Calculated properties

Crystal, Symmetry, Case, Method, Remark, Result
Cu3La3Pt, Imm2, -, r2SCAN, -, EFG V_zz (Pt) 26.0 ×10²¹ V/m²; EFG asymmetry (Pt) 0.38
CrSi2Ti2, P4/mbm, -, r2SCAN, -, mean spins by Hirshfeld partitioning (Cr) 1.69 μB
Ba2NiPt6Si, R-3m, -, r2SCAN, -, EFG V_zz (Pt) -24.3 ×10²¹ V/m²; EFG asymmetry (Pt) 0.94
C6Cd2N6Ru, P-31m, at 300 kelvin, r2SCAN, -, four-phonon percentage of the total scattering rate of heat-carrying phonons 12; percentage contribution of tunneling to thermal conductivity 10
BaCl2O6, Fdd2, -, r2SCAN, -, √⟨u_a²⟩ of Ba at 298 K 0.118 Å; rms vibrational amplitude of Ba in the b direction at 298 K 0.106 Å; 298 K rms displacement ⟨u_c²⟩^(1/2) of barium atoms 0.118 Å; √⟨u_a²⟩ of Cl at 298 K 0.124 Å; rms vibrational amplitude of Cl in the b direction at 298 K 0.140 Å; 298 K rms displacement ⟨u_c²⟩^(1/2) of chlorine atoms 0.153 Å
Sr3Au, P4/mmm, -, r2SCAN, -, orbital-resolved DOS at E_F for Sr 4d (eV⁻¹ per Sr atom) 0.50; orbital-resolved DOS at E_F for Au 5d (eV⁻¹ per Au atom) 0.036
GeNi2Se3, Imm2, -, r2SCAN with spin–orbit coupling, -, nickel orbital moment m_orb for S ∥ c 0.041 μB; Ni orbital magnetic moment (spin quantization axis along b) 0.049 μB
GeRbSe3Y, P2_1/m, "neutral Y vacancy, under yttrium-rich conditions", r2SCAN+rVV10, ends as Ge on Y's site beside a vacancy of Ge, formation energy 7.04 eV
CdxZn1−xSnAs2 (x = 0.65), I-42d, disordered solid solution, HSE06, -, calculated E_g^SOC 0.34 eV; calculated band-gap bowing 0.11 eV
monoclinic MgMoO4(110) with a tetragonal TaAs(001) overlayer, -, -, r2SCAN+rVV10, this method failed a lab check: work of separation, ideal work of separation (W_sep) 0.35 J/m^2
Al2GaLa5, I4/mcm, -, r2SCAN, -, EFG V_zz (Ga) 0.33 ×10²¹ V/m²; EFG asymmetry (Ga) 0.00; magnitude of C_Q(Ga) 1.36 MHz; highest ν_NQR(Ga) 0.678 MHz; EFG asymmetry (Al) 0.38
IrSiSr, Cmce, -, r2SCAN, -, EFG V_zz (Ir) 29.2 ×10²¹ V/m²; EFG asymmetry (Ir) 0.87